LAK on r²SCAN geometries predicts that an O atom (bonded to 1 In, 1 Ga and 1 Zn; 3.03 Å from the defect) at interstitial H (charge -1; as H on metal; nearest metals Zn at 1.8 Å, In at 1.9 Å, In at 2.8 Å, Ga at 2.8 Å and In at 3.1 Å) in low-density a-InGaZnO₄ model with ρ = 5.24 g·cm⁻³ (remark: such values missed their lab check; a learned potential made the glass; usually not the lowest form at this charge) has a quadrupole coupling C_Q of ¹⁷O of 4.03 MHz.